DFT results

TaVC2 [I41/amd, No. 141] | PET-OMat-S (machine-learned potential) | energy of formation: -0.5 eV per atom
Pt2FeMn [P4/mmm, No. 123] | SCAN (remark: not the ground state) | density of states within about 0.2 eV of the Fermi level: 0.571 states/eV per atom | mean Fermi velocity: 5.272 10⁵ m/s | spin polarisation near the Fermi level: -47.65 % | largest spin moment on one atom: 4.042 μB
rock-salt HfC [Fm-3m, No. 225] | DFT-PBEsol | volume: 12 Å³ per atom
alpha-VSr2O4 [I4/mmm, No. 139], -1.5% biaxial strain in the (110) plane | SCAN | density of states within about 0.2 eV of the Fermi level: 0.292 states/eV per atom | spin polarisation near the Fermi level: 95.87 % | largest spin moment on one atom: 0.980 μB
IrSb3 [Im-3, No. 204], -2.4% uniaxial strain along [111] | DFT-PBEsol | theoretical smallest direct gap: 0.163 eV
W2MoGeSi5 [Cm], +1.5% biaxial strain in the (001) plane | PET-OMAD-S (machine-learned potential) | energy relative to the unstrained cell: 8.447 meV/atom | mean in-plane stress, positive in tension: 6.462 GPa
Sn3GeSi2N8 [Pm, No. 6], -1% biaxial strain in the (100) plane | DFT-PBE | mean electron mass: 0.24 electron masses
SnGe3O8 [C2/m, No. 12], +0.5% uniaxial strain along [001] | DFT-PBEsol | mean electron mass: 0.23 electron masses